| Crystal | Space group | Case | Method | Remark | Result |
|---|---|---|---|---|---|
| cubic MgZn₃Se₄ | P4̄3m | Ru(Zn) center, alloy with ordered site occupancies | DFT-HSE06 | - | ZPL for capture of a valence-band hole (initial charge state -1) 2.06 eV; Franck–Condon shift for hole capture at charge -1 0.20 eV; average vibrational quantum for hole capture by a center of charge -1 29 meV; lower bound on the Huang–Rhys factor S for hole capture in charge state -1 6.9; classical hole capture barrier from the configuration coordinate diagram (initial charge -1) 4.27 eV; emission peak energy for radiative hole capture in charge state -1 1.86 eV |
| initially bare hexagonal La₂O₃(0001) surface with 2 Cl in place of each of 5.8 O per nm² | - | periodic surface cell, 1.20 nm² in area | r²SCAN+rVV10 | a rebuilt layer, which a real surface needn't reach | number of broken back bonds per cell 18 |